Calculated properties

When Ir3Hf (Pm-3m) is calculated with r²SCAN + SOC (remark: not checked against measurements), the squared Drude plasma energy is 29.2 eV². We ran r²SCAN+rVV10 on the reaction Si-Si + H2O → Si-OH + H-Si of one molecule with one Si-Si bond in Si52N56H16 supercell representing Si-rich amorphous SiN:H with 13 at% H (at one 2.37 Å bond picked for a low product, with the attacked Si bonded to 3 N and 1 Si, and the leaving Si to 3 N and 1 Si at angles of 98°, 98° and 117° to the bond) (remark: barely checked against measurements; the glass is a bond-switching model; probably about 0.2 eV too low, to judge by coupled cluster on molecules) and found that its relative TS energy ΔE_TS (w.r.t. the gas-phase reactant and guest-free glass) is 2.26 eV and its E_act with respect to the molecule's most favorable state next to the bond is 1.84 eV. When an N atom (bonded to 2 C and Si, and to Ga of the surface; one of 2 alike) of intact adsorbed SiH(NMe2)3 on bare, unpassivated amorphous InGaZnO4 (coverage 0.86 per nm²) is calculated with r²SCAN ΔSCF on r²SCAN+rVV10 geometries (remark: not checked against measurements; one small patch, and a learned potential made the glass; at best metastable, as a reacted form is lower; a bond of the surface opens), the N 1s core-level shift relative to N bonded to 2 C and Si in gas-phase SiH(NMe2)3 is 1.29 eV, the initial-state component of the N 1s chemical shift with respect to N with one Si and 2 C neighbours in tris(dimethylamino)silane vapour is 2.81 eV and the final-state (screening) part of the N 1s shift (relative to N bonded to 2 C and Si in gaseous SiH(NMe2)3) is -1.52 eV. We ran PBEsol on Sn_3 cluster adsorbed on Ru(0001) (lowest form found, unreacted with the surface) (remark: the same calculation in r2SCAN+rVV10 missed its lab check) and found that its energy gain per atom on clustering of isolated adatoms (positive if clustering is favourable) is 0.17 eV and its energy to remove one atom from the cluster as an isolated adatom is 0.32 eV. We ran PBE0-D3(BJ)//ωB97X-D3(BJ) on the gas-phase dissociative ionization e⁻ + WF5(NH2) → WF4(NH2)⁺ + F + 2 e⁻ (remark: not checked against measurements) and found that its reaction threshold energy from thermochemistry at 0 K is 12.75 eV. We ran RPBE//r²SCAN+rVV10 on the reaction OH(surface) + HBr(g) → Br(surface) + H2O(g) on Br-substituted a-HfO2, 1.7 of the initial 6.7 OH per nm² exchanged for Br (1.20 nm² cell) (remark: not checked against measurements; a rebuilt layer, which a real surface needn't reach; one patch of a glass that a learned potential made) and found that its avg. reaction energy, zero to current coverage is -0.56 eV and its average reaction energy from 0.8 per nm² to this coverage is -0.46 eV. We ran rev-vdW-DF2 on SiCl2F2 adsorbed on the Si-terminated (112) surface of tetragonal WSi2 (remark: this method missed its lab check) and found that its energy of adsorption (negative = exothermic) is -0.33 eV and its formation energy referenced to gas-phase HF, SiH4, HCl and H2 is -4.46 eV. We ran HISS on an O vacancy with added 2 F near the interface of amorphous HfO2 on amorphous InGaZn4O7 (0.9 Å into the amorphous InGaZn4O7 from interface 2) (remark: one site in one model; not checked against measurements) and found that its E_bind(2 F) referenced to free atoms, positive for binding, q = 0 for both initial and final states is 9.68 eV and its binding energy against dissociation into 2 free F atoms (positive = bound), at E_F = E_C of amorphous InGaZn4O7 is 9.68 eV. We ran HSE06-D3(BJ)//r²SCAN+rVV10 on the etch reaction CaO(s) + 2 Hacac(g) → Ca(acac)2(g) + H2O(g) of CaO (bulk) (Fm-3m) (remark: only r2SCAN+rVV10 has a lab check's verdict) and found that its net reaction energy per atom removed is 0.40 eV. When the reaction Si-O + HBr → Si-Br + H-O of one molecule with one Si-O bond in Si32P4O74 model of phosphosilicate glass with one phosphorus atom per eight silicon atoms (at one 1.61 Å bond picked as typical, with the attacked Si bonded to 4 O, and the leaving O to 2 Si at an angle of 162° to the bond) is calculated with PBE0-D3(BJ) on r²SCAN+rVV10 geometries (remark: the same calculation in r2SCAN+rVV10 missed its lab check on reaction energies; the glass is a bond-switching model; the attacked bond doesn't fully break), the E(product) − E(empty glass) − E(free molecule) is 1.33 eV. When DMAC (AlMe2Cl) on bare Cu2O(111) (coverage 0.81 per nm², intact) is calculated with RPA+rSE@PBEsol//r²SCAN+rVV10 (remark: not checked against measurements; counts from the monomer, though the vapour can be largely dimers; the surface is metastable, as it has a lower form; at best metastable, as a reacted form is lower in r2SCAN+rVV10), the adsorption energy, defined as E(adsorbate/surface) − E(surface) − E(free adsorbate) is -3.06 eV. We ran r²SCAN + SOC on TiN (remark: not checked against measurements) and found that its S_F, summed over both spins is 50.9 Å⁻², its average Fermi velocity is 7.59 ×10⁵ m/s and its electronic density of states at the Fermi energy, N(E_F) is 0.407 states/(eV atom).